Si2Ta(001) slab (Fddd, no. 70), 13.0 Å thick layer | DFT-PBEsol | calculated band gap 0.0 eV [observed: bulk Si2Ta (P6222): band gap 0 eV (a metal, no gap)]